Within r2SCAN-D4/SMD//B3LYP-D4, Si–Si bond scission by NH$_2$O⁻ in water for the silicon model cluster SiH(OH)$_2$–SiH$_3$ (1 M etchant, 3 more waters treated explicitly, associative channel) (remark: this method missed its lab check; the change with temperature is unreliable) is found to have a lg(k/s⁻¹) per bond from Eyring theory at 80 °C and c(etchant) = 1 mol/L of 6.7.
water attack on cluster-modeled AlN (AlCl2(H2O)-NH2) with Al-N bond rupture in aqueous solution (3 extra explicit H2O, pure water, hydrolysis reaction) was studied in DLPNO-CCSD(T)/CBS//B3LYP-D4 plus ωB97M-V/SMD solvation (remark: this method missed its lab check; the change with temperature is unreliable; the metal has fewer neighbors than in many solids, so may react far more easily than its film; the metal may hold too few waters; ωB97M-V's barriers on metals are below measured ones), where its log10(k$_{Eyring}$/s⁻¹) per bond at 80 °C in pure water equals 6.3 and its log10(k$_{Eyring}$/s⁻¹) per bond at 160 °C in pure water equals 6.3.
Within ωB97M-V/C-PCM//B3LYP-D4, the aqueous wet-etch step cleaving the Ti-N bond of Ti(OH)$_3$-NHTi(OH)$_3$ with HO$_2$⁻ as an intact O-O-bonded species, Ti(OH)$_3$-NHTi(OH)$_3$ representing the oxidised surface of Ti nitride (3 additional explicit H₂O, etchant at 1 mol L⁻¹, path starting with binding of the new group at the metal center) (remark: this method missed its lab check; the change with temperature is unreliable; the metal has fewer neighbors than in many solids, so may react far more easily than its film; the metal may hold too few waters; ωB97M-V's barriers on metals are below measured ones; forms with a further bridge, which can be much lower, were left out) is found to have a lg(k/s⁻¹) per bond from Eyring theory at 80 °C and c(etchant) = 1 mol/L of 10.7.
Within ωB97M-V/C-PCM//B3LYP-D4, the aqueous WO$_2$(OH)-OWO$_2$OH + HF reaction (W–O cleavage, WO$_3$ cluster model) (+1 explicit H₂O, etchant 1 mol/L, metal coordinates the incoming group first) (remark: this method missed its lab check; the change with temperature is unreliable; the vibrations don't confirm a saddle; the metal has fewer neighbors than in many solids, so may react far more easily than its film; the metal may hold too few waters; ωB97M-V's barriers on metals are below measured ones; forms with a further bridge, which can be much lower, were left out) is found to have a lg(k/s⁻¹) per bond from Eyring theory at 80 °C and c(etchant) = 1 mol/L of 5.4.